Relaxed structures from a DFT study of a Ga vacancy near the interface of pseudomorphic Al0.5Ga0.5N on GaN(0001)

They can include metastable forms and reference structures, such as a clean host or a free molecule. Learned potentials proposed many of the starting structures, and made any amorphous part.

A periodic cell (Al80Ga239N320, charge +1), relaxed in HSE06:
639
Lattice="12.7344 11.0283 0 -12.7344 11.0283 0 0 0 25.6158" pbc="T T T"
N 0 1.841 0.726
N -4.779 4.594 0.679
N -1.594 4.599 0.721
N 1.589 4.599 0.673
N 4.779 4.599 0.721
N -6.37 7.351 0.679
N -3.183 7.355 0.724
N -0.003 7.353 0.679
N 3.185 7.356 0.723
N 6.365 7.352 0.679
N -11.142 10.109 0.726
N -7.958 10.106 0.674
N -4.774 10.111 0.723
N -1.594 10.109 0.679
N 1.593 10.112 0.723
N 4.772 10.109 0.679
N 7.959 10.111 0.723
N 11.136 10.106 0.673
N -9.552 12.866 0.681
N -6.363 12.869 0.721
N -3.186 12.866 0.679
N 0.001 12.868 0.724
N 3.18 12.866 0.679
N 6.367 12.868 0.723
N 9.544 12.867 0.676
N -4.778 15.622 0.679
N -1.591 15.624 0.724
N 1.589 15.622 0.679
N 4.777 15.624 0.724
N -3.183 18.381 0.724
N -0.004 18.376 0.677
N 3.185 18.378 0.721
Ga -3.191 3.674 1.328
Ga 0.003 3.689 1.329
Ga 3.179 3.683 1.316
Ga -4.78 6.43 1.329
Ga -1.588 6.44 1.341
Ga 1.586 6.436 1.327
Ga 4.78 6.44 1.341
Ga -9.54 9.188 1.33
Ga -6.369 9.186 1.328
Ga -3.178 9.194 1.343
Ga -0.006 9.19 1.329
Ga 3.187 9.196 1.343
Ga 6.36 9.189 1.329
Ga 9.551 9.191 1.341
Ga -7.957 11.941 1.316
Ga -1.596 11.945 1.329
Ga 4.768 11.945 1.329
Ga 11.128 11.941 1.315
Ga -11.139 11.95 1.323
Ga -4.768 11.95 1.341
Ga 1.596 11.951 1.343
Ga 7.96 11.95 1.341
Ga -6.362 14.708 1.341
Ga -3.189 14.701 1.329
Ga 0.004 14.707 1.343
Ga 3.178 14.701 1.33
Ga 6.371 14.707 1.343
Ga -4.782 17.459 1.329
Ga -1.59 17.462 1.342
Ga 1.586 17.457 1.328
Ga 4.781 17.462 1.342
Ga -0.013 20.21 1.316
N -3.184 3.674 3.293
N 0.003 3.686 3.288
N 3.179 3.684 3.28
N -4.777 6.431 3.293
N -1.59 6.437 3.3
N 1.589 6.436 3.293
N 4.775 6.437 3.3
N -9.543 9.189 3.289
N -6.368 9.188 3.293
N -3.181 9.192 3.3
N -0.003 9.191 3.292
N 3.184 9.194 3.3
N 6.363 9.19 3.292
N 9.549 9.19 3.301
N -11.142 11.949 3.309
N -7.956 11.941 3.281
N -4.774 11.948 3.3
N -1.594 11.947 3.292
N 1.593 11.95 3.3
N 4.772 11.947 3.292
N 7.958 11.948 3.3
N 11.133 11.94 3.28
N -6.369 14.705 3.302
N -3.188 14.703 3.292
N 0.001 14.707 3.301
N 3.181 14.704 3.293
N 6.369 14.706 3.3
N -4.78 17.46 3.293
N -1.593 17.462 3.3
N 1.589 17.462 3.294
N 4.778 17.462 3.3
N -0.011 20.215 3.28
Ga -0.008 1.841 3.869
Ga -4.775 4.596 3.929
Ga -1.595 4.599 3.922
Ga 1.592 4.602 3.921
Ga 4.774 4.599 3.922
Ga -6.365 7.35 3.929
Ga -3.186 7.354 3.925
Ga -0.001 7.357 3.929
Ga 3.182 7.356 3.925
Ga 6.367 7.355 3.928
Ga -11.146 10.103 3.87
Ga -7.954 10.107 3.922
Ga -4.774 10.109 3.925
Ga -1.591 10.112 3.93
Ga 1.59 10.111 3.927
Ga 4.774 10.112 3.93
Ga 7.954 10.109 3.925
Ga 11.137 10.107 3.921
Ga -9.546 12.871 3.874
Ga -6.365 12.865 3.922
Ga -3.182 12.867 3.929
Ga -0.001 12.866 3.927
Ga 3.183 12.868 3.93
Ga 6.363 12.866 3.925
Ga 9.547 12.866 3.925
Ga -4.775 15.624 3.929
Ga -1.594 15.621 3.926
Ga 1.592 15.623 3.93
Ga 4.774 15.621 3.926
Ga -3.188 18.377 3.925
Ga -0.003 18.377 3.926
Ga 3.184 18.377 3.922
N -0.212 1.959 5.805
N -11.146 9.865 5.809
N -9.341 12.99 5.811
N -4.775 4.594 5.89
N -1.599 4.606 5.887
N 1.591 4.608 5.889
N 4.78 4.607 5.887
N -6.366 7.349 5.89
N -3.187 7.355 5.887
N -0.002 7.357 5.89
N 3.183 7.357 5.888
N 6.369 7.356 5.889
N -7.95 10.104 5.89
N -4.774 10.109 5.888
N -1.592 10.111 5.889
N 1.59 10.111 5.888
N 4.774 10.112 5.889
N 7.954 10.109 5.888
N 11.131 10.103 5.889
N -6.358 12.866 5.887
N -3.181 12.867 5.888
N 0 12.867 5.888
N 3.182 12.867 5.889
N 6.362 12.866 5.887
N 9.539 12.866 5.889
N -4.777 15.623 5.89
N -1.595 15.618 5.887
N 1.591 15.623 5.89
N 4.775 15.619 5.887
N -3.188 18.377 5.888
N -0.008 18.369 5.889
N 3.188 18.37 5.888
Ga -3.187 3.678 6.524
Ga 0.004 3.734 6.547
Ga 3.179 3.737 6.548
Ga -4.773 6.431 6.523
Ga -1.597 6.448 6.524
Ga 4.777 6.449 6.524
Ga 1.591 6.455 6.525
Ga -9.5 9.165 6.548
Ga -6.351 9.181 6.525
Ga -3.181 9.192 6.523
Ga 0 9.197 6.523
Ga 3.181 9.197 6.523
Ga 6.362 9.193 6.523
Ga 9.532 9.18 6.525
Ga -7.912 11.914 6.548
Ga -4.762 11.944 6.524
Ga -1.589 11.949 6.523
Ga 1.59 11.949 6.523
Ga 4.771 11.949 6.523
Ga 7.943 11.944 6.524
Ga 11.094 11.914 6.547
Ga -6.366 14.706 6.524
Ga -3.185 14.702 6.523
Ga -0.001 14.702 6.523
Ga 3.183 14.703 6.523
Ga 6.366 14.702 6.523
Ga -1.604 17.448 6.524
Ga 4.784 17.449 6.524
Ga -4.78 17.459 6.523
Ga 1.591 17.456 6.524
Ga -0.055 20.191 6.548
N -3.183 3.676 8.481
N -0.001 3.686 8.489
N 3.183 3.687 8.488
N -4.775 6.433 8.481
N -1.593 6.437 8.483
N 1.591 6.435 8.482
N 4.774 6.438 8.483
N -9.543 9.184 8.491
N -6.367 9.19 8.482
N -3.184 9.191 8.483
N -0.001 9.192 8.481
N 3.181 9.192 8.483
N 6.365 9.192 8.481
N 9.548 9.189 8.485
N -7.95 11.942 8.488
N -4.773 11.946 8.483
N -1.592 11.948 8.48
N 1.59 11.948 8.483
N 4.773 11.948 8.48
N 7.954 11.946 8.483
N 11.133 11.942 8.487
N -6.37 14.704 8.484
N -3.186 14.703 8.481
N -0.002 14.705 8.483
N 3.183 14.705 8.481
N 6.367 14.703 8.483
N -4.778 17.461 8.481
N -1.597 17.458 8.483
N 1.591 17.462 8.482
N 4.778 17.458 8.483
N -0.01 20.212 8.488
N -11.142 11.946 8.747
Ga -0.055 1.868 9.135
Ga -4.778 4.596 9.117
Ga -1.605 4.607 9.125
Ga 1.592 4.606 9.134
Ga 4.784 4.607 9.125
Ga -6.364 7.35 9.119
Ga -3.187 7.355 9.12
Ga -0.001 7.358 9.119
Ga 3.181 7.357 9.121
Ga 6.368 7.357 9.118
Ga -11.145 10.046 9.137
Ga -7.95 10.104 9.134
Ga -4.774 10.108 9.121
Ga -1.591 10.111 9.117
Ga 1.589 10.111 9.119
Ga 4.774 10.111 9.117
Ga 7.953 10.108 9.121
Ga 11.134 10.104 9.134
Ga -9.497 12.898 9.134
Ga -6.353 12.869 9.125
Ga -3.179 12.867 9.117
Ga -0.001 12.865 9.119
Ga 3.182 12.867 9.116
Ga 6.36 12.865 9.12
Ga 9.535 12.87 9.122
Ga -4.773 15.625 9.117
Ga -1.595 15.618 9.12
Ga 1.592 15.62 9.116
Ga 4.774 15.618 9.12
Ga -3.189 18.377 9.121
Ga -0.006 18.364 9.123
Ga 3.186 18.363 9.125
N -0.011 1.841 11.089
N -4.774 4.596 11.072
N -1.596 4.595 11.08
N 1.593 4.598 11.081
N 4.772 4.596 11.08
N -6.366 7.353 11.073
N -3.188 7.351 11.079
N 0.001 7.354 11.073
N 3.18 7.351 11.079
N 6.368 7.354 11.073
N -11.146 10.098 11.09
N -7.957 10.11 11.081
N -4.779 10.108 11.079
N -1.591 10.111 11.072
N 1.588 10.108 11.078
N 4.776 10.111 11.072
N 7.955 10.108 11.079
N 11.143 10.11 11.081
N -9.542 12.872 11.084
N -6.369 12.865 11.08
N -3.182 12.867 11.073
N -0.004 12.865 11.078
N 3.184 12.868 11.072
N 6.363 12.865 11.078
N 9.55 12.867 11.074
N -4.775 15.624 11.072
N -1.596 15.621 11.078
N 1.593 15.624 11.072
N 4.772 15.621 11.078
N -3.188 18.379 11.079
N 0 18.379 11.075
N 3.181 18.377 11.08
Ga -3.189 3.676 11.721
Ga -0.002 3.685 11.718
Ga 3.183 3.683 11.729
Ga -4.778 6.431 11.719
Ga -1.592 6.438 11.71
Ga 1.588 6.438 11.723
Ga 4.777 6.438 11.71
Ga -9.544 9.184 11.719
Ga -6.366 9.186 11.723
Ga -3.182 9.192 11.708
Ga -0.003 9.191 11.718
Ga 3.184 9.193 11.707
Ga 6.362 9.19 11.719
Ga 9.547 9.188 11.712
Ga -11.142 11.948 11.709
Ga -7.954 11.944 11.73
Ga -4.771 11.948 11.71
Ga -1.594 11.946 11.718
Ga 1.592 11.949 11.707
Ga 4.77 11.946 11.718
Ga 7.956 11.948 11.71
Ga 11.131 11.944 11.729
Ga -6.365 14.707 11.711
Ga -3.187 14.702 11.719
Ga 0 14.704 11.707
Ga 3.18 14.702 11.718
Ga 6.368 14.705 11.708
Ga -4.78 17.46 11.719
Ga -1.594 17.459 11.71
Ga 1.588 17.457 11.721
Ga 4.778 17.459 11.71
Ga -0.01 20.21 11.729
N -3.215 3.659 13.685
N 0.029 3.695 13.665
N 3.153 3.66 13.689
N -4.806 6.416 13.684
N 1.561 6.416 13.686
N -1.562 6.451 13.661
N 4.805 6.451 13.661
N -9.52 9.207 13.666
N -6.398 9.172 13.686
N -3.154 9.208 13.66
N -0.031 9.173 13.684
N 3.213 9.208 13.66
N 6.336 9.173 13.684
N 9.58 9.208 13.663
N -7.989 11.93 13.689
N -1.623 11.93 13.684
N 4.744 11.93 13.683
N 11.111 11.93 13.689
N -11.113 11.965 13.659
N -4.746 11.965 13.661
N 1.621 11.965 13.659
N 7.989 11.965 13.661
N -6.338 14.722 13.662
N -3.215 14.687 13.684
N 0.029 14.722 13.66
N 3.152 14.687 13.683
N 6.397 14.722 13.66
N -4.807 17.444 13.684
N 1.561 17.444 13.685
N -1.562 17.479 13.661
N 4.805 17.479 13.661
N -0.032 20.2 13.689
Ga 0.001 1.84 14.285
Al -4.778 4.595 14.268
Ga -1.592 4.598 14.284
Al 1.589 4.597 14.272
Ga 4.779 4.598 14.284
Al -6.369 7.351 14.269
Ga -3.183 7.354 14.282
Al -0.003 7.353 14.269
Ga 3.185 7.356 14.282
Al 6.365 7.352 14.268
Ga -11.141 10.11 14.285
Al -7.959 10.107 14.272
Ga -4.773 10.111 14.283
Al -1.594 10.109 14.267
Ga 1.593 10.112 14.28
Al 4.773 10.109 14.267
Ga 7.959 10.111 14.282
Al 11.138 10.107 14.272
Al -9.553 12.866 14.271
Ga -6.363 12.869 14.285
Al -3.185 12.866 14.268
Ga 0.002 12.868 14.28
Al 3.181 12.866 14.266
Ga 6.368 12.868 14.281
Al 9.546 12.866 14.271
Al -4.777 15.623 14.268
Ga -1.59 15.624 14.281
Al 1.59 15.622 14.267
Ga 4.777 15.624 14.281
Ga -3.183 18.381 14.283
Al -0.003 18.377 14.271
Ga 3.185 18.379 14.284
N 0.028 1.855 16.239
N -4.809 4.577 16.162
N -1.564 4.612 16.239
N 1.558 4.577 16.165
N 4.803 4.612 16.239
N -6.4 7.334 16.163
N -0.033 7.334 16.163
N 6.334 7.334 16.162
N -3.156 7.369 16.238
N 3.211 7.369 16.238
N -11.115 10.126 16.239
N -7.992 10.091 16.165
N -4.748 10.126 16.238
N -1.625 10.091 16.162
N 1.619 10.126 16.237
N 4.742 10.091 16.162
N 7.987 10.126 16.238
N 11.109 10.091 16.165
N -9.585 12.848 16.164
N -3.217 12.848 16.162
N 3.15 12.848 16.161
N 9.517 12.848 16.164
N -6.339 12.883 16.239
N 0.028 12.883 16.237
N 6.395 12.883 16.237
N -4.809 15.605 16.163
N -1.564 15.64 16.237
N 1.558 15.605 16.162
N 4.803 15.64 16.237
N -3.156 18.397 16.238
N -0.033 18.362 16.164
N 3.211 18.397 16.239
Ga -3.194 3.671 16.808
Al 0.004 3.68 16.805
Ga 3.174 3.671 16.809
Ga -4.785 6.428 16.807
Al -1.587 6.437 16.803
Ga 1.582 6.429 16.808
Al 4.78 6.437 16.803
Al -9.546 9.193 16.805
Ga -6.376 9.185 16.808
Al -3.179 9.194 16.803
Ga -0.01 9.186 16.807
Al 3.188 9.194 16.802
Ga 6.356 9.185 16.807
Al 9.554 9.193 16.804
Ga -7.969 11.942 16.809
Ga -1.601 11.942 16.806
Ga 4.765 11.942 16.806
Ga 11.132 11.942 16.809
Al -11.138 11.951 16.806
Al -4.77 11.951 16.803
Al 1.596 11.951 16.802
Al 7.963 11.951 16.803
Al -6.362 14.708 16.804
Ga -3.193 14.699 16.807
Al 0.004 14.707 16.802
Ga 3.173 14.699 16.806
Al 6.371 14.708 16.802
Ga -4.786 17.456 16.807
Al -1.588 17.464 16.803
Ga 1.582 17.455 16.808
Al 4.78 17.464 16.803
Ga -0.01 20.213 16.809
N 0.033 3.696 18.698
N -1.559 6.453 18.697
N 4.809 6.453 18.697
N -9.518 9.21 18.698
N -3.15 9.21 18.696
N 3.217 9.211 18.696
N 9.584 9.21 18.697
N -11.109 11.967 18.698
N -4.742 11.967 18.697
N 1.625 11.967 18.695
N 7.992 11.967 18.697
N -6.334 14.724 18.697
N 0.033 14.724 18.696
N 6.4 14.724 18.696
N -1.559 17.481 18.697
N 4.809 17.481 18.697
N -3.216 3.658 18.766
N 3.151 3.658 18.767
N -4.808 6.415 18.765
N 1.559 6.415 18.766
N -6.399 9.172 18.766
N -0.032 9.173 18.765
N 6.335 9.172 18.765
N -7.991 11.93 18.767
N -1.624 11.93 18.765
N 4.743 11.93 18.765
N 11.11 11.93 18.767
N -3.216 14.687 18.765
N 3.151 14.686 18.765
N -4.808 17.444 18.765
N 1.559 17.443 18.766
N -0.032 20.201 18.767
Ga 0.007 1.843 19.336
Al -4.783 4.592 19.334
Ga -1.585 4.601 19.335
Al 1.585 4.593 19.334
Ga 4.783 4.601 19.335
Al -6.374 7.349 19.334
Al 6.361 7.35 19.334
Ga -3.176 7.358 19.334
Al -0.007 7.35 19.333
Ga 3.191 7.358 19.334
Ga -11.135 10.114 19.336
Al -7.965 10.106 19.334
Ga -4.767 10.114 19.334
Al -1.598 10.107 19.333
Ga 1.599 10.115 19.334
Al 4.769 10.107 19.333
Ga 7.966 10.114 19.334
Al 11.136 10.106 19.334
Al -9.557 12.864 19.335
Ga -6.359 12.872 19.335
Al -3.189 12.863 19.333
Ga 0.008 12.871 19.334
Al 3.177 12.863 19.333
Ga 6.374 12.872 19.334
Al 9.544 12.863 19.334
Al -4.781 15.621 19.334
Ga -1.584 15.628 19.334
Al 1.585 15.62 19.333
Ga 4.783 15.628 19.334
Ga -3.176 18.385 19.334
Al -0.007 18.377 19.334
Ga 3.191 18.385 19.335
N -4.812 4.576 21.226
N 1.556 4.576 21.227
N -6.403 7.332 21.226
N -0.036 7.333 21.226
N 6.332 7.333 21.226
N -7.994 10.089 21.227
N -1.627 10.09 21.226
N 4.74 10.09 21.226
N 11.107 10.089 21.227
N -9.586 12.847 21.228
N -3.219 12.847 21.226
N 3.148 12.847 21.226
N 9.515 12.847 21.227
N -4.811 15.604 21.226
N 1.556 15.603 21.226
N -0.036 18.36 21.227
N 0.03 1.856 21.297
N -1.562 4.614 21.296
N 4.805 4.614 21.296
N -3.154 7.37 21.295
N 3.213 7.371 21.295
N -11.113 10.127 21.297
N -4.745 10.127 21.295
N 1.621 10.128 21.295
N 7.988 10.127 21.295
N -6.337 12.884 21.296
N 0.03 12.884 21.295
N 6.396 12.884 21.295
N -1.562 15.641 21.295
N 4.805 15.641 21.295
N -3.154 18.398 21.295
N 3.213 18.398 21.296
Ga -3.195 3.671 21.861
Al 0.004 3.68 21.863
Ga 3.174 3.672 21.861
Ga -4.786 6.428 21.862
Al -1.587 6.438 21.863
Ga 1.581 6.43 21.861
Al 4.78 6.438 21.863
Al -9.546 9.193 21.863
Ga -6.376 9.184 21.861
Al -3.178 9.194 21.863
Ga -0.011 9.186 21.862
Al 3.188 9.195 21.863
Ga 6.356 9.185 21.862
Al 9.554 9.193 21.862
Ga -7.969 11.942 21.861
Ga -1.602 11.942 21.862
Ga 4.764 11.942 21.862
Ga 11.131 11.942 21.861
Al -11.138 11.951 21.864
Al -4.77 11.951 21.863
Al 1.596 11.951 21.863
Al 7.962 11.951 21.863
Al -6.362 14.708 21.863
Ga -3.194 14.699 21.862
Al 0.005 14.707 21.864
Ga 3.173 14.699 21.862
Al 6.371 14.708 21.863
Ga -4.786 17.456 21.862
Al -1.588 17.464 21.863
Ga 1.581 17.455 21.861
Al 4.78 17.464 21.863
Ga -0.011 20.212 21.861
N -3.219 3.658 23.82
N 0.034 3.697 23.76
N 3.15 3.658 23.822
N -4.809 6.414 23.822
N 1.557 6.416 23.82
N -1.557 6.455 23.759
N 4.81 6.455 23.759
N -9.516 9.21 23.76
N -6.4 9.17 23.82
N -3.149 9.211 23.759
N -0.034 9.172 23.821
N 3.218 9.212 23.759
N 6.332 9.172 23.821
N 9.583 9.21 23.758
N -7.993 11.929 23.822
N -1.626 11.929 23.821
N 4.741 11.929 23.821
N 11.107 11.929 23.822
N -11.108 11.968 23.762
N -4.74 11.968 23.759
N 1.626 11.968 23.759
N 7.992 11.968 23.759
N -6.332 14.726 23.759
N -3.218 14.685 23.822
N 0.034 14.725 23.759
N 3.149 14.685 23.822
N 6.402 14.725 23.759
N -4.81 17.442 23.822
N 1.557 17.441 23.821
N -1.558 17.481 23.759
N 4.811 17.481 23.759
N -0.035 20.198 23.822
Ga 0.003 1.843 24.382
Al -4.78 4.594 24.394
Ga -1.59 4.601 24.382
Al 1.588 4.597 24.389
Ga 4.782 4.601 24.382
Al -6.371 7.35 24.394
Ga -3.179 7.357 24.385
Al -0.004 7.353 24.393
Ga 3.188 7.358 24.385
Al 6.363 7.352 24.394
Ga -11.138 10.111 24.382
Al -7.961 10.106 24.389
Ga -4.77 10.113 24.385
Al -1.596 10.109 24.394
Ga 1.596 10.114 24.386
Al 4.771 10.108 24.394
Ga 7.962 10.113 24.384
Al 11.136 10.106 24.389
Al -9.553 12.866 24.391
Ga -6.36 12.871 24.382
Al -3.187 12.865 24.394
Ga 0.005 12.87 24.386
Al 3.179 12.865 24.395
Ga 6.371 12.87 24.385
Al 9.544 12.866 24.391
Al -4.779 15.622 24.394
Ga -1.587 15.626 24.385
Al 1.588 15.62 24.395
Ga 4.78 15.626 24.385
Ga -3.18 18.383 24.385
Al -0.005 18.376 24.392
Ga 3.189 18.381 24.383
